Within r2SCAN+rVV10, the B_Bi defect in BiSbTe₃ (P2/m) (an ordered alloy) is found to have a Bader charge of the B atom (defect charge 0) of 0.00 e.